L12 TaCo3 in Pm-3m, no. 221 by DFT (LDA) → density of states N(E) averaged over approximately EF ± 0.4 eV 1.165 states/eV per atom
B-niobium(V) oxide, lanthanum substituting for niobium, sublattice concentration 1/8 by DFT-r2SCAN → total spin moment per cell 2 μB, highest spin moment of any atom 1.094 μB
orthorhombic LaBiO3(100) surface in Pnma, no. 62, film 12.9 angstroms in thickness by DFT-HSE06 → theoretical VBM–CBM gap 3.39 eV
monoclinic TaW3S5Se3 in Cm, no. 8, neutral selenium-on-tungsten antisite defect (site 2 of 3), calculated in a cell of 24 atoms by DFT (LDA) → density of states N(E) averaged over approximately EF ± 0.4 eV 0.190 states/eV per atom
tetragonal Co3NiCu3 in I4mm, no. 107 by DFT-PBEsol → lattice constant a 2.480 Å, cell parameter along the c axis 24.57 Å, ρ 9.368 g/cm³, mean nearest-neighbour (NN) spacing 2.430 Å, smallest interatomic separation 2.378 Å
tetragonal ordered AcOBr0.25Cl0.75 in I4mm, no. 107 by MACE-MPA-0 (machine-learned potential) → Hill-averaged shear modulus GH 27.42 GPa, polycrystalline Young's modulus (Hill) 71.80 GPa, frequency of the highest optical mode at Γ in the computed cell 474.7 1/cm, alloy formation enthalpy from the P4/nmm parent compounds AcOBr and AcOCl 4.148 meV/atom, VRH Poisson's ratio 0.309, polycrystalline longitudinal sound velocity 3.716 km/s
tetragonal TaNbPd in P4/nmm, no. 129 by MACE-MPA-0 (machine-learned potential) → elastic modulus C44 65.93 GPa, VRH Poisson's ratio 0.343, polycrystalline longitudinal sound velocity 4.855 km/s, shear sound speed (polycrystalline) 2.372 km/s, Debye characteristic temperature from elastic data 308.2 K
hexagonal La3RhAl3Sn2 in P-62m, no. 189 by optPBE-vdW (remark: doubtful: it includes the strain energy of another functional's geometry) → formation energy per atom -0.73 eV per atom
CaMgLa2 in P4mm, neutral Ca-on-Mg antisite, 32-atom cell, from the pure elements by DFT-PBEsol → formation energy E_f 0.41 eV
orthorhombic AgS2 in Fmmm, no. 69, two-dimensional crystal, 2-layer-thick film by r²SCAN+rVV10 (remark: doubtful: the gap is so narrow that the bands may be crossed or inverted) → theoretical smallest valence-to-conduction band gap at the same k-point 0.934 eV
monoclinic Ca2Fe2Ge2N(010) surface in C2/m, no. 12, film 7.9 angstroms in thickness by DFT-PBEsol → density of states N(E) averaged over approximately EF ± 0.2 eV 0.758 states/eV per atom
orthorhombic BiSeO3Cl in P212121, no. 19, antimony substituting for selenium, sublattice concentration 1/4 by DFT-r2SCAN → ΔE_sub -0.07 eV
trigonal Cd5HgS4Se2 in P3m1, no. 156, silver substituting for mercury, sublattice concentration 1/4 by DFT-PBEsol (remark: doubtful: the moment doesn't fit the electron count, so bands are partly filled on this k-mesh) → total spin moment per cell 0.550 μB, highest spin moment of any atom 0.065 μB
CaPbO3 in Pnma, (100) surface, 11.8 Å film by r²SCAN+rVV10 → E_vac − E_CBM 5.54 eV
Rb2TcCl2Br4 in I4/mmm by optB86b-vdW → density of states N(E) averaged over approximately EF ± 0.2 eV 1.366 states/eV per atom
monoclinic ordered Zr0.5Ti1.5CoNiGe2 in Pm, no. 6 by HISS → theoretical VBM–CBM gap 0.00 eV